DFT results

| Compound | Symmetry | Case | Functional | Lowest optical-branch frequency at the BZ center (negative for an imaginary mode) [cm^-1] |
|---|---|---|---|---|
| LaCuMo2O6 | P4/mmm | - | PBE | -64.37 |
| 2H-WSe2 | - | uniaxial strain ε = +1.6% along [1-100] | PBE+D3(BJ) | 26.04 |
| alpha-WSi2 | - | uniaxial strain ε = -1.2% along [110] | PBEsol | 258.1 |
| 1T-SnSe2 | P-3m1 | -1.5% uniaxial strain along [0001] | PBE+D3(BJ) | 126.6 |